Calculated properties

initially bare (110)-oriented rutile GeO2 after a surface uptake of 1.9 × 10¹⁴ HF/cm² (1.07 nm² cell) was studied in r2SCAN+rVV10 (remark: from a provisional projection; sensitive to the slab's thickness), where its ICOHP(H-O), mean for added H bonded to 1 O equals -9.13 eV and its mean ICOBI per H–O bond, added H with 1 O neighbors equals 0.76.
The band of the O-H stretch of weakly hydrogen-bonded OH bonded to two Hf (the higher in wavenumber of 2 such; 2 modes per cell) at the reacting site after the step O-H* + HfCl4 → O-HfCl3* + HCl on amorphous HfO2 surface carrying 6.7 × 10¹⁴ OH/cm² (1.2 nm² cell) was studied in PBEsol (remark: such values missed their lab check in r2SCAN+rVV10; one small patch, and a learned potential made the glass; the product may have lower forms), where its intensity-weighted harmonic frequency ΣI_iω_i/ΣI_i equals 3620 cm⁻¹.
the gas-phase dissociative ionization e⁻ + Mg(EtCp)(OH) → Mg(OH) + EtCp⁺ + 2 e⁻ was studied in CCSD(T)//ωB97X-D3(BJ) (remark: not checked against measurements; a ground state's spin is unsure), where its thermodynamic threshold (T = 0 K) equals 11.53 eV.
Within B3LYP-D4/C-PCM, the first transition state in the aqueous oxidation of the Si-H bond of SiH2(OH)-H by H2O2 (3 further explicit waters, etchant at 1 mol/L, multistep oxidation; at this point: Si-O forms and 2 H transfers) is found to have a silicon–hydrogen separation along the bond to the leaving group of 1.493 Å, an imaginary frequency (absolute value) of 449 cm⁻¹, a bond-forming Si–O distance of 1.910 Å and an angle between the forming bond and the leaving-group bond of 88 °.